Calculated properties

compound & system & functional & remark & result \\
\hline
MoSeTe on WS2 & - & r²SCAN+rVV10 & - & adhesion energy 17.69 meV Å⁻²; interlayer spacing 3.677 Å; interlayer dipole step -0.086 eV \\
C2/m SrBi2O4(100) on Ia-3d Gd3Ga5O12(110) & - & r²SCAN+rVV10 with HSE06 band edges & 4f levels left out & E$_v$(SrBi$_2$O$_4$) - E$_v$(Gd$_3$Ga$_5$O$_{12}$) 0.47 eV; E$_c$(SrBi$_2$O$_4$) - E$_c$(Gd$_3$Ga$_5$O$_{12}$) -1.20 eV \\
La$_{0.9}$Ti$_{0.1}$O$_{1.55}$ gate dielectric on SiGe & - & r2SCAN & a learned potential made the glass; this method failed its lab check & density ρ of the insulating film 6.003 g/cc; insulator's high-frequency relative permittivity ε$_∞$ 4.311 \\
tungsten disilicide on diamond(111) & - & r2SCAN & - & interfacial energy σ 3.65 J/m² \\
Pm$\bar{3}$m TiIr$_3$(100) on top of P4$_2$/nmc hafnium oxide (001) & - & r²SCAN+rVV10 & this method failed a lab check: work of separation & ideal work of separation 2.62 J/m² \\
CuZn(110) on CeO2(111) (fluorite structure) & - & r²SCAN+rVV10 & - & interfacial separation 2.00 Å \\
a-SiO$_2$/largely crystalline HfO$_2$ with a mixed BiO_x–RbO_x layer (50% Bi, 50% Rb) & - & r²SCAN with HSE06's opening & a learned potential made the glass & calculated band gap E$_g$ of the slab 4.129 eV \\
Fm$\bar{3}$m nickel(100) on top of P2$_1$3 ruthenium monosilicide (100) & - & r²SCAN+rVV10 with HSE06 band edges & this method failed a lab check: a barrier's change between two metals on one substrate & electron Schottky barrier 0.43 eV; hole Schottky barrier 0.27 eV \\
GaAsP (P content 87.5%)/gallium arsenide interface (substrate: GaAs(001)) & - & HSE06+SOC & - & E$_c$(GaAs) - E$_c$(GaAs$_{0.125}$P$_{0.875}$) -0.083 eV; E$_v$(GaAs$_{0.125}$P$_{0.875}$) - E$_v$(GaAs) -0.227 eV; calculated E$_g$(GaAs$_{0.125}$P$_{0.875}$) 1.615 eV; calculated E$_g$(GaAs) 1.304 eV \\
F$\bar{4}$3m gallium arsenide (100) on top of C2/m alumina(100) & - & r²SCAN+rVV10 & - & ideal work of separation 0.51 J/m²; d$_{min}$ (film–substrate) 2.12 Å; dipole potential step across the interface 0.99 eV \\
H as an interstitial at the interface of NiSi(212) on Si(001) & 1.69×10¹⁴ per cm² & HSE06 & a nearly equal site gives another shift; the contact is strongly strained; an idealized interface; the same calculation in r2SCAN failed its lab check & E(interstitial in Si interior) − E(main interface site) 1.62 eV; energy of the interstitial configuration at the interface, measured from the primary interface site 0.00 eV; ΔE (interstitial in NiSi interior minus main interface site) 0.78 eV \\
gold(001) on top of Ti-terminated titanium silicon carbide (0001) & - & r²SCAN+rVV10 & - & ideal work of separation 4.25 J/m²; W$_{ad}$ (capped at 2γ_metal) 2.79 J/m²; Young's contact angle 0 degrees; interfacial separation 2.09 Å \\
H_i at the Ti(0001)/4H-SiC(0001) interface & sheet concentration of 3.05×10¹⁴ atoms/cm² & r2SCAN & the contact is strongly strained; the reference site may not be converged; an idealized interface; this method failed its lab check on Si and Ge & segregation energy from bulk 4H-SiC -3.56 eV; dopant segregation energy (interface minus Ti bulk) -0.12 eV; partitioning energy of the impurity in titanium relative to the interior of 4H-SiC -3.44 eV \\
Ge/Si(001) heterostructure with an interfacial Ge or Si atom replaced by N & sheet concentration of 1.69×10¹⁴ atoms/cm² & r2SCAN & another sort of site lies lower & site energy w.r.t. the main interface site (substitutional, 1st Si atomic layer) 0.27 eV; substitutional impurity energy in the bulk of the germanium, referenced to the principal interfacial site 0.50 eV \\
I4$_1$/amd yttrium disilicide (101) on top of I$\bar{4}$2d copper aluminum disulfide (101) & - & r²SCAN+rVV10 & this method failed a lab check: work of separation & ideal work of separation 1.35 J/m² \\
chromium(110) on top of yttrium orthovanadate (110) & - & r²SCAN+rVV10 & - & interfacial separation 1.36 Å \\